Calculated properties

## Mg at the Σ5 (210)[001] symmetric tilt grain boundary in bcc W, substitutional at W site, 1.11 solute atoms/nm²
PBEsol + Landauer transport results
remark: the same calculation in r2SCAN missed its lab check on pure metals' clean boundaries; may not be converged
additional specific resistance due to the solute: 0.080 fΩ m²
resistance-area product: 1.41 fΩ m²
mean reflection coefficient for electrons: 56.9 %
Landauer G/A: 0.4030 ×10¹⁵ S/m²

## B-decorated Σ9 (114)[1-10] symmetric tilt grain boundary in fcc Rh, interstitial occupancy, solute areal density of 0.82×10¹⁴ cm⁻²
PBEsol + Landauer transport results
remark: the same calculation in r2SCAN missed its lab check on pure metals' clean boundaries; may not be converged
additional specific resistance due to the solute: 0.020 fΩ m²
resistance-area product: 0.439 fΩ m²
mean reflection coefficient for electrons: 50.8 %
Landauer G/A: 1.158 ×10¹⁵ S/m²

## Ti at the Σ5 (001) twist grain boundary in fcc Ir, substituting for Ir, 1.35 solute atoms per nm²
PBEsol + SOC + Landauer transport results
remark: the same calculation in r2SCAN missed its lab check on pure metals' clean boundaries; may not be converged
additional specific resistance due to the solute: 0.071 fΩ m²
resistance-area product: 0.683 fΩ m²
mean reflection coefficient for electrons: 56.8 %
Landauer G/A: 0.8312 ×10¹⁵ S/m²

## Mn at the (11-24)[1-100] symmetric tilt grain boundary in hcp Ru, substituting for Ru, 1.55 solute atoms per nm²
r2SCAN + Landauer transport results
remark: this method missed its lab check on pure metals' clean boundaries; what a magnetic solute adds depends strongly on the functional; may not be converged
additional specific resistance due to the solute: -0.036 fΩ m²
resistance-area product: 0.707 fΩ m²
mean reflection coefficient for electrons: 55.5 %
Landauer G/A: 0.7851 ×10¹⁵ S/m²

## P substituting for Al at the Σ5 (310)[001] symmetric tilt grain boundary in θ-CuAl2, 1.1 at/nm² of solute
LAK + Landauer transport results
remark: the same calculation in r2SCAN missed its lab check on pure metals' clean boundaries; may include another fault beside the boundary; may not be converged
additional specific resistance due to the solute: 0.153 fΩ m²
resistance-area product: 0.677 fΩ m²
mean reflection coefficient for electrons: 38.1 %
Landauer G/A: 0.5632 ×10¹⁵ S/m²